First-principles data

Task: estimate the DFT-HSE06 result for stannite Cu2CdSiTe4 [I-42m] (+1.2% biaxial strain parallel to (110)).
Answer: strain normal to the (110) plane -1.087 %

Task: estimate the DFT-HSE06 result for ScAu6Zn [Cm].
Answer: computed band gap 0.00 eV